formula, functional, remark, result
vanadium on W's site beside O on Se's site in free-standing monolayer 2H-WSe2, rev-vdW-DF2, not checked against measurements, "formation energy when neutral (from bcc V, O2 gas, bcc W and solid Se) -2.13 eV"
Sn_W–V_S complex in free-standing monolayer 2H-WS2, rev-vdW-DF2, not checked against measurements, "formation energy when neutral (from α-Sn, bcc W and α-S) 7.00 eV"
Se on S's site in free-standing monolayer 2H-MoS2, r²SCAN+rVV10, "a lower bound, as the guest's own compounds aren't counted; not checked against measurements", "neutral defect formation energy under Mo-rich conditions, with μ_Se referenced to solid Se -1.02 eV; neutral defect formation energy under S-rich conditions, with μ_Se referenced to solid Se 0.36 eV"